{"formula": "NaV3O7", "sg": "C2", "xc": "r²SCAN+U shifted to the HSE06 gap", "refractive index at 589 nm (nearly perpendicular to the bc plane)": 2.37, "refractive index at 589 nm (along b)": 2.41, "refractive index at 589 nm (at 7° from c)": 2.42}
{"formula": "PdF2", "sg": "P3121, No. 152", "xc": "r2SCAN", "distance to the next valence band [eV]": 0.02}
{"formula": "Mn3O4", "sg": "I41/a, No. 88", "xc": "r²SCAN+U", "elastic constant (C16) [GPa]": 2.8}
{"formula": "MgSnSi2O6", "sg": "C2/c, No. 15", "xc": "r2SCAN", "electron effective mass [electron masses]": 1.20}
{"formula": "Ni3Pt", "sg": "Imm2, No. 44", "xc": "r2SCAN", "states at the Fermi level [per eV per atom]": 1.00}
{"formula": "ordered SnSe0.5S1.5", "sg": "Cm, No. 8", "xc": "r²SCAN+rVV10", "shear modulus [GPa]": 21.7, "Young's modulus [GPa]": 53.8, "Poisson ratio": 0.24, "density [g/cm³]": 4.77, "hydrostatic bulk modulus [GPa]": 24.5, "universal anisotropy index": 5.0}
{"formula": "ordered KCuSe0.5S0.5", "sg": "Amm2, No. 38", "xc": "r²SCAN+rVV10 shifted to the HSE06 gap", "theoretical onset above band gap [eV]": 0.08, "onset of direct absorption at 10 per μm [eV]": 2.73, "direct absorption at 589 nm [per μm]": 0.00, "efficiency of an ideal solar cell 0.5 μm thick by direct absorption [%]": 9.7}
{"formula": "Ca3(BH4)3(BO3)", "sg": "Cmc21", "xc": "r2SCAN", "distance to the next valence band [eV]": 0.00}
{"formula": "YScMg14", "sg": "P4/mmm, No. 123", "xc": "r2SCAN", "formation energy [eV per atom]": -0.02}
{"formula": "Na2CrSnBr6", "sg": "P1, No. 1", "xc": "r²SCAN+U+rVV10", "electrons per atom (filled shells, Cr 3d)": 4.6, "band centre from the valence band top (filled shells, Cr 3d) [eV]": -2.08, "electrons per atom (filled shells, Sn 5s)": 1.9, "band centre from the valence band top (filled shells, Sn 5s) [eV]": -5.74, "electrons per atom (filled shells, Sn 5p)": 1.4, "electrons per atom (filled shells, Br 4p)": 5.5}
{"formula": "CrVO3", "sg": "P1, No. 1", "xc": "r²SCAN+U shifted to the HSE06 gap", "refractive index at long wavelengths": 2.34, "electronic permittivity": 5.49, "refractive index at 589 nm": 2.49, "birefringence at long wavelengths": 0.053, "birefringence at 589 nm": 0.102, "onset of direct absorption at 1 per μm [eV]": 2.59}
{"formula": "Sr2NiSi3", "sg": "Pmm2, No. 25", "xc": "r2SCAN", "states at the Fermi level per eV per atom of its element (Sr 4d)": 0.30, "states at the Fermi level per eV per atom of its element (Ni 3d)": 0.51, "states at the Fermi level per eV per atom of its element (Si 3p)": 0.27}
{"formula": "YNi2Ga3", "sg": "P6/mmm, No. 191", "xc": "r2SCAN", "width of hyperbolic range [eV]": 0.00, "mean interband ε2 from 800 to 2500 nm": 48}
{"formula": "CaMg2Cu2Ge2", "sg": "R-3m", "xc": "r2SCAN", "states at the Fermi level [per eV per atom]": 0.21}
{"formula": "Nb7Fe3B8", "sg": "P6/mmm", "xc": "r2SCAN", "electrons per atom (filled shells, Nb 4d)": 4.2, "band centre from the Fermi level (filled shells, Nb 4d) [eV]": -3.30, "electrons per atom (filled shells, Fe 3d)": 6.6, "band centre from the Fermi level (filled shells, Fe 3d) [eV]": -2.60, "electrons per atom (filled shells, B 2p)": 2.5, "band centre from the Fermi level (filled shells, B 2p) [eV]": -4.26}
{"formula": "NiGaAlO4", "sg": "Imma", "xc": "HSE06", "sizes of the largest moments within atomic spheres (Ni) [μB]": 1.69}
{"formula": "SrBiO2F", "sg": "P21/m, No. 11", "xc": "r2SCAN", "electron density of states mass [m_e]": 2.6, "effective density of conduction states at 300 K [per cm³]": 1.1e+20, "distance to the next conduction band [eV]": 0.11, "hole mass [m_e]": 1.4, "hole density of states mass [m_e]": 1.7, "effective density of valence states at 300 K [per cm³]": 5.5e+19}
{"formula": "Tl3SmAc2Se6", "sg": "C2/m", "xc": "r²SCAN+rVV10 shifted to the HSE06 gap", "remark": "4f levels left out", "theoretical onset above band gap [eV]": 0.68, "onset of direct absorption at 10 per μm [eV]": 3.50, "direct absorption at 589 nm [per μm]": 0.00, "efficiency of an ideal solar cell 0.5 μm thick by direct absorption [%]": 7.3}
{"formula": "SrLaCuRuO6", "sg": "Pc", "xc": "HSE06", "theoretical band gap [eV]": 2.24}
{"formula": "K2CeI2Cl4", "sg": "C2/m, No. 12", "xc": "r²SCAN+rVV10", "volume [Å³ per atom]": 34.7}
{"formula": "K2Fe(PO4)2", "sg": "P-3, No. 147", "xc": "r²SCAN+U", "magnetic moment [μB per atom]": 0.00}
{"formula": "Mg3PN", "sg": "P4/mbm", "xc": "GW (G0W0@r²SCAN)", "theoretical band gap [eV]": 2.66}
{"formula": "CrCmPoO6", "sg": "P-31c", "xc": "r2SCAN", "net moment [μB per formula unit]": 0.00}
{"formula": "D022 NbAl3", "xc": "r2SCAN", "reflectance (450 nm) [%]": 56, "reflectance (550 nm) [%]": 52, "reflectance (633 nm) [%]": 54, "reflectance (650 nm) [%]": 55}
{"formula": "ZrPd12Sn3", "sg": "P4/mmm", "xc": "r2SCAN", "interband ε2 (0.5 eV)": 38, "interband ε2 (0.75 eV)": 46, "interband ε2 (1 eV)": 38, "interband ε2 (1.25 eV)": 43, "interband ε2 (1.5 eV)": 44, "interband ε2 (2 eV)": 33}
{"formula": "TiCu5", "sg": "Cmmm, No. 65", "xc": "r2SCAN", "formation energy [eV per atom]": 0.02}
{"formula": "Ce2Pa2O7", "sg": "Fd-3m, No. 227", "xc": "r2SCAN", "sizes of spin moments (with spin-orbit coupling, Ce) [μB]": 0.91, "sizes of spin moments (with spin-orbit coupling, Pa) [μB]": 0.16}
{"formula": "Cs3LaNp2Te6", "sg": "C2/m, No. 12", "xc": "r²SCAN+rVV10", "mean Bader basin volume (Cs) [Å³]": 40.9, "mean Bader basin volume (La) [Å³]": 24.0, "mean Bader basin volume (Np) [Å³]": 24.4, "mean Bader basin volume (Te) [Å³]": 50.7}
{"formula": "ordered KBa0.5Sr0.5Cl3", "sg": "P21/c, No. 14", "xc": "r²SCAN+rVV10", "electrons per atom (filled shells, K 3p)": 6.0, "band centre from the valence band top (filled shells, K 3p) [eV]": -11.00, "electrons per atom (filled shells, Ba 5p)": 6.0, "band centre from the valence band top (filled shells, Ba 5p) [eV]": -10.04, "electrons per atom (filled shells, Cl 3p)": 5.8, "band centre from the valence band top (filled shells, Cl 3p) [eV]": -0.67}
{"formula": "BiScCr2O6", "sg": "R3, No. 146", "xc": "r²SCAN+U shifted to the HSE06 gap", "onset of direct absorption at 1 per μm [eV]": 3.76, "theoretical onset above band gap [eV]": 0.06, "onset of direct absorption at 10 per μm [eV]": 4.21, "direct absorption at 589 nm [per μm]": 0.00, "efficiency of an ideal solar cell 0.5 μm thick by direct absorption [%]": 0.4}
{"formula": "ordered Hf1.5Zr0.5Si", "sg": "Fmm2, No. 42", "xc": "r2SCAN", "states at the Fermi level [per eV per atom]": 0.40}
{"formula": "Mn3Au7", "sg": "C2/m", "xc": "r2SCAN", "magnetic moment [μB per atom]": 0.00}